Calculated properties

## a free-standing (111) film of 3 cation layers cut from polar orthorhombic (Pca21) HfO2, polar axis c, with 4 H2O taken up on each face per 45 Å² cell
LDA on r²SCAN+rVV10 geometries results
remark: not checked against measurements
energy of the parent bulk crystal relative to the bulk monoclinic (P21/c) phase: 48.6 meV per cation

## BH$_2$Cl/Ni(111) adsorption system
RPBE//rev-vdW-DF2 results
remark: the same calculation in rev-vdW-DF2 missed its lab check
E$_{ad}$ (negative = bound): -1.05 eV
reaction energy to form it from the gases BH$_3$, HCl and H$_2$: -1.93 eV

## the reaction AlH(hfac)* → Al(hfac)* + H* on Rh(111), hfac: hexafluoroacetylacetonate
optB88-vdW//rev-vdW-DF2 results
remark: this method puts whole depositions too far uphill
ΔE$_{rxn}$ (species adsorbed separately): 0.02 eV

## Si, Au–O complex ($\mathrm{Au_{Si}}$–$\mathrm{O_{i}}$), charge -1, atom: Si with 1 O at 1.62 Å, 2 Si at 2.33 Å and 1 Au at 2.39 Å, 1.6 Å from the defect
HSE06 ΔSCF on r²SCAN geometries results
remark: such values missed their lab check; one k-point can split like atoms by about 0.3 eV; the frozen core may make Si's shifts 10 to 20% too large
ΔE$_B$(Si 2p) relative to the perfect crystal: 0.55 eV

## bixbyite In$_2$O$_3$ (Ia-3), C–N complex ($\mathrm{C_{O}}$–$\mathrm{N_{O}}$), charge +3, C1 symmetry, local vibrational mode: the 4th highest of 7
DFT-r2SCAN results
kinetic energy distribution (KED) fraction for the C atom in the defect: 0.72
kinetic energy distribution (KED) fraction for the N atom in the defect: 0.10
modal KE fraction (O neighbour, 1.35 Å from defect C): 0.09
modal KE fraction (O neighbour, 1.32 Å from defect C): 0.08
tilt of the defect C atom's oscillation direction away from ⟨111⟩: 10 °

## splitting of molecularly adsorbed N$_2$ into 2 N adatoms on Al/Ni-terminated NiAl(110)
rev-vdW-DF2 results
remark: this method missed its lab check
transition-state energy relative to the adsorbed reactant: 1.91 eV
transition-state energy relative to the gas-phase reactant: 1.75 eV

## Al3Lu (Pm-3m), stoichiometric crystal
r²SCAN + transition-state theory with r²SCAN vibrations results
remark: this method missed its lab check on diffusion in compounds; a lower path may exist
diffusion activation energy Q of Lu for net transport, not tracer diffusion, at 300 °C: 4.38 eV
log₁₀(D / cm² s⁻¹) for net Lu transport at 100 °C (non-tracer): -56.3
log₁₀(D / cm² s⁻¹) for net Lu transport at 300 °C (non-tracer): -35.7
log₁₀(D / cm² s⁻¹) for net Lu transport at 400 °C (non-tracer): -30.0
D$_0$ of Lu for net transport (not tracer diffusion): 700 cm²/s
diffusion activation volume of Lu, net mass transport rather than tracer: 0.90 atomic volumes

## interstitial Ga atom in porous organosilicate glass (SiCOH) with two methyls per three Si atoms, defect charge 0, energetically preferred site of each cell, arithmetic mean over cells
DD-PBE0 on r²SCAN geometries results
remark: not checked against measurements; the glass is a bond-switching model
solution energy relative to a free Ga atom: -0.19 eV

## a-In-Ga-O (cation ratio In:Ga = 1:2), In atom (neighbours O at 2.05, 2.11, 2.13, 2.13, 2.16 and 2.39 Å; nearest metal Ga at 3.10 Å; 4.7 Å from the defect) at an O vacancy holding one H (charge 0; as H on metal; the missing O was bonded to 2 In and 1 Ga; nearest metals Ga at 1.8 Å, In at 2.2 Å, In at 2.3 Å, Ga at 3.0 Å and Ga at 3.4 Å)
HSE06 on r²SCAN geometries results
remark: not checked against measurements; a learned potential made the glass; this method's Ga and In couplings were 30 to 70% too small in two measured radicals; the isotropic part lacks core polarization; this form is never the stable one in HSE06
¹¹⁵In isotropic hyperfine coupling constant: 51.4 MHz
¹¹⁵In HFCC (smallest-magnitude principal component): 49.0 MHz
¹¹⁵In hyperfine interaction along the principal axis of second-strongest coupling: 49.3 MHz
largest-magnitude principal value of the ¹¹⁵In hyperfine tensor: 56.0 MHz

## interstitial O in amorphous In-Ga-Zn oxide (In:Ga:Zn = 2:1:3), at a site where it rests at charge 0 as a peroxide ion, with O bonded to In at 2.15 Å, In at 2.27 Å, and O bonded to Zn at 1.93 Å, Zn at 2.07 Å
DFT-r2SCAN results
remark: a learned potential made the glass; not checked against measurements, and a related check on crystals missed; a single hole may be bound too weakly; one site in one model
transition level ε(0/1−) measured down from the CBM: 0.41 eV
transition level ε(1−/2−) measured down from the CBM: 0.55 eV
transition level ε(0/1−) measured from the VBM: 0.52 eV
transition level ε(1−/2−) measured from the VBM: 0.37 eV

## amorphous InGaZnO$_4$ (a-InGaZnO$_4$), O atom (bonded to 1 In and 2 Ga at 1.91 to 2.28 Å), quenched sample no. 8, free of defects
LAK on r²SCAN geometries results
remark: such values missed their lab check; a learned potential made the glass
¹⁷O quadrupole coupling constant (C_Q): -4.03 MHz

## CCHCHCHC(ads) → CHCHCHC(ads) + C(ads) on mixed-terminated (Al/Sc) Al$_3$Sc(111)
harmonic transition-state theory on RPBE//rev-vdW-DF2 results
remark: an adsorbed atom has sunk below the surface
log10 of the site-normalized backward rate constant in s⁻¹ at unit coverages, 300 °C: 0.1

## the aqueous half-reaction [Co(OH)3(H2O)3] + H⁺ + e⁻ ⇌ [Co(OH)2(H2O)4]
ωB97M-V/C-PCM//B3LYP-D4 with no outer waters results
remark: the same calculation in ωB97M-V/SMD missed its lab check
E°_red (vs. SHE): 1.51 V

## zinc-blende InP (F-43m), B on P's site, charge -2, no free-carrier scattering, 1e20 defects/cm³
PBEsol (partly with r²SCAN force constants) + T-matrix and Boltzmann transport results
remark: the same calculation in r2SCAN missed its lab check on dopants that give free carriers; the defect's scattering is probably a little low
300 K lattice thermal conductivity with phonon MFPs boundary-limited to 20 nm: 3.72 W/(m·K)
300 K lattice thermal conductivity with phonon MFPs boundary-limited to 100 nm: 8.49 W/(m·K)
300 K lattice thermal conductivity with phonon MFPs boundary-limited to 1000 nm: 18.7 W/(m·K)

## HfCp(NMe2)3 adsorbed on TiN(111), with a full layer of O in the places of the next N, and H on one O in three, coverage 0.62 per nm², reacted: HfC11H24N3 (with H from the surface, unbound)
r²SCAN+rVV10 results
remark: not checked against measurements; an idealized termination; other products may be lower
ΔE$_{ads}$, reactive, from the gas phase (exothermic < 0): -1.85 eV

## alpha-Al$_2$O$_3$, C–O complex ($\mathrm{C_{Al}}$–$\mathrm{O_{i}}$), charge 0, spin 1/2, about C1 symmetry, nucleus: O with 4 Al at 1.82 to 2.08 Å, 2.23 Å from the atom with the most spin
r²SCAN on HSE06 geometries results
remark: this charge is never the stable one; in a test radical the isotropic part was over 25% off the all-electron value
isotropic part of the ¹⁷O hyperfine tensor: -26.1 MHz
oxygen-17 anisotropic hyperfine constant b, defined by A∥ = a + 2b: -10.8 MHz